Calculated properties

Formula; Symmetry; Case; Theory; Ionization energy [eV]
(001)-oriented LiInSi2O6 surface; C2/c; d_slab = 10.1 Å; HSE12; 7.39